Simulation summary

Q: What does r2SCAN give for the hcp Ru Σ13 (31-40)[0001] symmetric tilt grain boundary containing Nb (substituting on the most compressed Ru site, one solute atom per 0.83 nm²) (remark: this method missed its lab check)?
A: The energy of the segregated solute minus that of the solute on a substitutional site in bulk Ru is -0.21 eV.

Q: What does PBEsol give for Pd at the Ru(0001)/TiN(111) coincidence interface with N-terminated TiN (one solute atom per 1.01 nm², matched at 16:13 surface cells, rotated by 13.9°, TiN strained by 0.3% and 0.3%) (remark: not checked against measurements; an idealized interface, with no sites tried inside the TiN)?
A: The segregation energy at the most stable site, relative to a substitutional site in bulk Ru (negative = favorable segregation) is -0.21 eV.